First-principles data

bare Ru(0001), reaction Ti(NMe2)4 → Ti(NMe2)3* + NMe2* (Ti(NMe2)4 = tetrakis(dimethylamido)titanium) at a full inhibitor layer of bis(dimethylamino)dimethylsilane (bound by SiMe2(NMe2)2 → SiC6H17N2* + ½ H2; 1.9 per nm²), less one molecule per cell,, 1.57 nm² cell by r2SCAN+rVV10 (remark: the inhibitors move aside, over an unknown barrier) → dTS(Ti–N), reacting atoms 2.49 Å, dTS(Ti–Ru), reacting atoms 2.57 Å, dTS(N–Ru), reacting atoms 2.20 Å